When Na₃Hg₂In₃Te₈ (P4̄, No. 81) is calculated with AM05, the mean electron effective mass is 0.13 m_e.

We ran LDA+U on Ca₂MoO₅ (C2, No. 5) (remark: doubtful) and found that its mean electron effective mass is 3.04 m_e.

We ran DFT-r2SCAN on ordered Ba₀.₂Sr₀.₈Te (C2/m, No. 12) (remark: doubtful) and found that its mean electron effective mass is 0.37 m_e.

When SnPb₂SSeTe (Amm2, No. 38) is calculated with DFT-r2SCAN, the mean electron effective mass is 0.38 m_e.

We ran DFT-HSE06 on Ca₂Al₃InO₈ (Pm, No. 6) and found that its mean electron effective mass is 0.43 m_e.

When NaZnCdAlSe3S (P1) is calculated with DFT-HSE06, the mean electron effective mass is 0.19 m_e.

We ran DFT-r2SCAN on YGaAs₂ (P4̄m2, No. 115) and found that its mean electron effective mass is 0.16 m_e.

We ran PBEsol+D3(BJ) on MgCd₂Zn₃S₆ (P3m1, No. 156) and found that its mean electron effective mass is 0.16 m_e.

When Ba₄Si₃O₁₀ (I4/mmm, No. 139) is calculated with DFT-PBEsol, the mean electron effective mass is 0.44 m_e.

When ordered In₀.₅Ga₀.₅Se (Pmn2₁, No. 31) is calculated with DFT-PBEsol, the mean electron effective mass is 0.17 m_e.

When Cd₄MgSeTe₄ (R3m, No. 160) is calculated with DFT-PBEsol, the mean electron effective mass is 0.08 m_e.

When ScAuS₂ (R3̄m, No. 166) is calculated with DFT-r2SCAN (remark: doubtful), the mean electron effective mass is 0.42 m_e.

When Ca3In2As4 (C2/m) is calculated with SOGGA11, the mean electron effective mass is 0.33 m_e.

We ran DFT-PBEsol on CaLaAsSe (R3m, No. 160) and found that its mean electron effective mass is 0.31 m_e.

We ran r²SCAN-L on Li₂Ga₂S₂TeSe (C2, No. 5) and found that its mean electron effective mass is 0.35 m_e.

When Ba₂CN₂BrI (Cm, No. 8) is calculated with SOGGA (remark: doubtful), the mean electron effective mass is 1.00 m_e.

We ran rSCAN on RbKCa2As2 (P4mm) and found that its mean electron effective mass is 0.25 m_e.

We ran DFT-HSE06 on Mg2ZnN2 (C2/m) and found that its mean electron effective mass is 0.22 m_e.

We ran rVV10 on BiScSb₂S₆ (R3m, No. 160) and found that its mean electron effective mass is 0.25 m_e.

We ran PBEsol+SOC on Rb2AuBr (Fm-3m) and found that its mean electron effective mass is 0.49 m_e.

When Ba₄As₂HBr (R3̄m, No. 166) is calculated with rev-vdW-DF2, the mean electron effective mass is 0.58 m_e.

When Cs₄Ag₂PAs (Amm2, No. 38) is calculated with r²SCAN+D4 (remark: doubtful), the mean electron effective mass is 0.40 m_e.

When Al₄Te₄BrClI₂ (P1, No. 1) is calculated with vdW-DF3-opt1, the mean electron effective mass is 0.35 m_e.

We ran HISS on Cd₃HgZn₂Te₆ (Cm, No. 8) and found that its mean electron effective mass is 0.10 m_e.

We ran r²SCAN+SOC on YTlGeI6 (P312) and found that its mean electron effective mass is 1.01 m_e.

When Ca3S2Se (Immm) is calculated with DFT-PBEsol (remark: doubtful), the mean electron effective mass is 0.39 m_e.

We ran GLLB-SC on Hf₃SSe₅ (P3m1, No. 156) and found that its mean electron effective mass is 0.53 m_e.

We ran TASK on BaTiS₃ (Cmmm, No. 65) and found that its mean electron effective mass is 0.30 m_e.

When Ga2AlB2P5 (Cm) is calculated with DFT-PBEsol, the mean electron effective mass is 0.35 m_e.

When RbGeSbBr₆ (P312, No. 149) is calculated with r²SCAN+D3(BJ)-ATM, the mean electron effective mass is 0.68 m_e.

We ran DFT-PBEsol on Sr₂HfS₄ (I4/mmm, No. 139) (remark: doubtful) and found that its mean electron effective mass is 0.22 m_e.

We ran DFT-r2SCAN on Rb₃AlGa₂O₆ (C2/m, No. 12) and found that its mean electron effective mass is 0.33 m_e.